Calculated properties

| Formula | Space group | Theory | Result |
|---|---|---|---|
| RbNaNpBr$_6$ | P$\bar{3}$1c | r2SCAN+U | μ_Np 2.99 Bohr magnetons |
| Co$_5$MnSe$_8$ | F$\bar{4}$3m | r²SCAN | effective density of states for holes at T = 300 K 3.1e+20 cm^-3; splitting between the top valence band and the next same-spin band 0.00 eV; absolute VBM↑–VBM↓ separation 0.20 eV |